Crystal, Space group, Case, Functional, Result
TiHgGa2, "P4/mmm, #123", -, r2SCAN, shear modulus 42 GPa; Young's modulus 112 GPa
CoRh3, "P63/mmc, #194", (0001) face, r2SCAN, work function 4.93 eV
PtAs2, Pa-3, -, r2SCAN, magnetic moment 0.00 μB per atom
CaSc2O4, "Fd-3m, #227", -, r2SCAN, calculated band gap 4.31 eV
ZrPtAu, "P-4m2, #115", -, r2SCAN, calculated band gap 0.00 eV
Ge2MoN4, "P21/m, #11", -, r2SCAN, volume 13.0 Å³ per atom
Zn2As2O7, "P21/c, #14", -, r2SCAN, bulk modulus 85 GPa
TiW2Au, "P42/mmc, #131", -, r2SCAN, magnetic moment 0.00 μB per atom
Cd4TaNb3O14, "R-3m, #166", (0001) face, r2SCAN, surface energy 1.27 J/m²
BiSe2, "C2/m, #12", -, vdW-DF3-opt2, formation energy -0.29 eV per atom
LiWO2, "P-1, #2", -, r2SCAN, calculated band gap 1.09 eV
Pb2Sc14N10S3, P-6m2, -, r2SCAN, magnetic moment 0.00 μB per atom
Zr4W3Re5, "Amm2, #38", -, r2SCAN, density 14.33 g/cm³; energy above competing phases 9 meV/atom; cohesive energy 7.34 eV/atom; states at Fermi level 0.79 per eV per atom
half-Heusler TaFeSb, "F-43m, #216", -, r2SCAN, density 11.51 g/cm³; energy above competing phases -55 meV/atom; cohesive energy 5.24 eV/atom
Ba2CaH6, Fm-3m, -, r2SCAN, shear modulus 16 GPa; Young's modulus 40 GPa
HgZn4BeTe6, "Cm, #8", (130) face, r²SCAN+rVV10, surface energy 0.37 J/m²